DFT results

Q: What does hybrid DFT (HSE06) give for V_O near the SiO₂/polar-face 4H-SiC interface (model 3) (depth 3.2 Å in a-SiO₂ from interface 1, on Si-face 4H-SiC (0001), site with 2 Si bonds) (remark: one site in one model; this method missed its lab check)?
A: The +2/0 CTL referenced to the 4H-SiC VBM is 0.00 eV, the ε(+2/0) relative to the conduction band minimum of 4H-SiC, measured downward is 3.14 eV, the (+2/0) charge transition level above the a-SiO₂ VBM is 2.61 eV and the CTL (+2/0) depth below the a-SiO₂ CBM is 4.86 eV.

Q: What does HISS give for interstitial hydrogen near the 4H-SiC(0001)/Al₂O₃ interface (3.8 Å from interface 2 on the amorphous Al₂O₃ side, C face (0001̄) of 4H-SiC, q = +1: 2 O bonds, q = -1: 1 O bonds) (remark: one site in one model; includes a wider rearrangement of the stack; involves a charge that breaks a bond of the interface's own; the H stays a proton, with its electrons on the stack's own atoms; the same calculation in HSE06 missed its lab check)?
A: The +1/-1 CTL referenced to the 4H-SiC VBM is 1.31 eV.